DFT results

We ran Boltzmann equation in r2SCAN on Ir₂PdF₉ (P321) and found that its Wigner coherence term as a fraction of the total lattice thermal conductivity at 300 K (r2SCAN, Boltzmann transport) is 8.65 % and its r2SCAN Boltzmann-equation mean phonon linewidth relative to frequency at 300 K is 4.34 %.